* CsClF6 (R-3), (11-20) surface, 3.9 Å film: LDA IP 8.29 eV
* Sn2Pt2SSe7 (Cm), two-dimensional structure, 2 layers: rVV10 (remark: doubtful) IP 5.67 eV
* V2TiO5 (Cmcm), (001) face, 14.6 Å film: HISS (remark: doubtful: this k-mesh is coarse for a metal) IP 5.70 eV
* SbSeCl (C2/m), sheet, 1 layer: LDA IP 6.21 eV
* Sc4OsCl4 (C2/c), (110) surface, 15.9 Å film: HSE06 IP 3.74 eV
* Ga5P2AsSb2 (Imm2), (010) face, 8.1 Å film: HSE06 IP 5.03 eV
* Ga2TeSe (P63mc), two-dimensional structure, 3 layers: HLE16 (remark: doubtful) IP 7.09 eV
* NaLiTe (Pnma), (010) face, 6.8 Å film: rSCAN IP 5.06 eV
* GeSc2Te4 (I-4m2), (100) surface, 8.7 Å film: HSEsol IP 5.07 eV
* Tl3In2I5 (C2/m), (110) face, 9.2 Å film: HSE06 IP 5.56 eV
* Ga3AlSeTe5 (Cm), (010) face, 4.1 Å film: r2SCAN IP 5.70 eV
* Ga6Se5S (Cm), two-dimensional structure, 1 layer: HSE06+D3(BJ) (remark: doubtful) IP 6.42 eV
* CdSn3Se4 (R-3m), (10-10) face, 6.0 Å film: WC IP 4.76 eV
* AgZnInSe3 (Cm), (010) surface, 4.1 Å film: BEEF-vdW IP 5.73 eV
* LiYPo2 (R-3m), (11-20) face, 13.1 Å film: HSE06 IP 5.01 eV
* CdO (P63/mmc), (0001) surface, 11.8 Å film: LDA IP 5.51 eV
* AcOCl (P4/nmm), (100) surface, 8.4 Å film: PBEsol IP 5.31 eV
* ScZrTaO6 (P42nm), (100) face, 4.8 Å film: r2SCAN+D3(BJ) IP 8.01 eV
* HfSnSe4 (P21/m), two-dimensional structure, 2 layers: r2SCAN+D3(BJ) IP 6.15 eV
* Hg2Zn3Se4Te (R3m), (010) face, 6.3 Å film: HSE06 IP 5.94 eV
* NiAlNO (P4/nmm), (100) face, 3.5 Å film: HSE06 IP 5.37 eV
* YCuOSe (P4/nmm), (100) face, 9.6 Å film: LDA IP 3.93 eV
* SrMg2O3 (Immm), (010) surface, 8.3 Å film: r2SCAN IP 4.63 eV
* ReSeTe, neutral selenium-site vacancy (site 1 of 2) in a sheet, 36-atom cell: HSE12s+SOC IP 4.96 eV